Computed values

DFT-PBEsol predicts that CrS in No. 194 (under biaxial strain of +2.4% in the (0001) plane, other dimensions fixed) has a magnetic moment of 0.00 μB per atom.
PET-OMat-S (machine-learned potential) gives MoWCo<sub>3</sub> in No. 9 (remark: without LO-TO splitting) a top zone-centre optical mode of 325 cm-1.
DFT-r2SCAN gives Sr<sub>2</sub>Co<sub>3</sub>Ag<sub>4</sub> in No. 69 (remark: not the ground state) a density of states N(E) averaged over approximately E<sub>F</sub> ± 0.2 eV of 0.427 states/eV per atom, a spin polarization near the Fermi level of -28.73 % and a largest local magnetic moment (spin contribution) of 1.749 μB.
DFT-r2SCAN predicts that TaSi<sub>3</sub>C<sub>4</sub> in No. 38 (under 6 GPa) has a longest Si–neighbour distance in the first coordination sphere of 1.941 angstrom and a relative volume change of -2.669 %.
DFT-PBEsol predicts that LiNbPtZn in F-43m has an elastic constant C<sub>44</sub> of 123.5 GPa, a ν<sub>H</sub> of 0.301, a speed of sound (longitudinal, polycrystalline) of 5.033 km/s, an isotropic aggregate V<sub>S</sub> of 2.687 km/s and a Debye characteristic temperature from elastic data of 368.3 K.
DFT-r2SCAN gives K<sub>2</sub>Sc<sub>2</sub>As<sub>2</sub>O in No. 139 (remark: doubtful: it includes the strain energy of another functional's geometry) a formation enthalpy of -1.74 eV atom⁻¹.
DFT-r2SCAN predicts that Co1 Fe1 Ge4 Y2 in C2 (under biaxial strain of +2.25% in the (001) plane, other dimensions fixed) has an average nearest-neighbor distance of 2.512 angstrom, a shortest bond length from Fe to its first coordination sphere of 2.271 angstrom and a longest Fe–neighbour distance in the first coordination sphere of 2.406 angstrom.
DFT-r2SCAN gives MnTiSb2 in P-3m1 (spins up-up-down) a density of states N(E) averaged over approximately E<sub>F</sub> ± 0.4 eV of 0.529 states/eV per atom, a spin polarization near the Fermi level of -0.61 % and a largest local magnetic moment (spin contribution) of 3.921 μB.
DFT (LDA) predicts that Sb<sub>2</sub>InSn in No. 65 has a calculated energy gap of 0.00 eV.
DFT-PBEsol gives MoRuCoSi<sub>3</sub> in No. 25 a formation enthalpy of -0.35 eV atom⁻¹.
HLE17 gives CaAg<sub>2</sub>Al in No. 194 a calculated energy gap of 0.00 eV.
EAM (force field) predicts that FeCu<sub>2</sub> in No. 11 (remark: not the ground state) has a cell volume per atom of 11.9 Å3/atom.
DFT-r2SCAN predicts that Sr5CaCd4 in P4/mmm (-2% biaxial strain in the (001) plane) has a density of states N(E) averaged over approximately E<sub>F</sub> ± 0.2 eV of 0.790 states/eV per atom, an E<sub>strained</sub> − E<sub>unstrained</sub> of 4.598 meV/atom and a mean in-plane normal stress in the tension-positive convention of -0.928 GPa.
DFT-PBEsol gives Ti<sub>3</sub>Ni<sub>4</sub>Ge<sub>4</sub> in No. 71 a density of states N(E) averaged over approximately E<sub>F</sub> ± 0.4 eV of 0.602 states/eV per atom.
r²SCAN+rVV10 predicts that WMoSe4 in Cmm2 has a formation enthalpy of -0.67 eV atom⁻¹.
PET-OMAD-S+D3(BJ) (machine-learned potential) gives ZnIn<sub>2</sub>SnSb<sub>4</sub> in No. 38 a ΔE relative to the I-42m configuration of 6.620 meV/atom.